DFT results

| crystal | symmetry | experimental value | theory | result |
|---|---|---|---|---|
| Sr6Ga2As2Se5 | R-3m, No. 166 | - | r2SCAN+rVV10 | volumetric mass density 4.75 g cm⁻³; E_hull (compound itself excluded from the hull) 34 meV per atom; cohesion energy 4.31 eV per atom |
| MgAu2HfO4 | Pbcm | - | r2SCAN | volumetric mass density 10.14 g cm⁻³; E_hull (compound itself excluded from the hull) 65 meV per atom; cohesion energy 5.43 eV per atom |
| HgW18S35 | P3m1, No. 156 | - | vdW-DF3-opt2 | volumetric mass density 7.94 g cm⁻³; E_hull (compound itself excluded from the hull) 47 meV per atom |
| TiMoSb | I4/mmm, No. 139 | - | r2SCAN | volumetric mass density 7.53 g cm⁻³; E_hull (compound itself excluded from the hull) 20 meV per atom; cohesion energy 4.64 eV per atom; total density of states (TDOS) at E_F 0.19 per eV per atom |
| HgMnTeO6 | P312, No. 149 | - | r2SCAN+U | volumetric mass density 7.17 g cm⁻³; E_hull (compound itself excluded from the hull) -39 meV per atom |
| Y3Sc2Ga3O12 | Ia-3d, No. 230 | density 5.2 g/cm³ (garnet) | PBEsol | volumetric mass density 5.24 g cm⁻³; E_hull (compound itself excluded from the hull) -16 meV per atom |
| Ag2GeSeS2 | Cmc2_1, No. 36 | - | r2SCAN+rVV10 | volumetric mass density 5.16 g cm⁻³; E_hull (compound itself excluded from the hull) 17 meV per atom; cohesion energy 3.45 eV per atom |
| alpha-As2Te3 | C2/m | density 6.25 g/cm³ (monoclinic) | r2SCAN+D4 | volumetric mass density 5.98 g cm⁻³; E_hull (compound itself excluded from the hull) -3 meV per atom |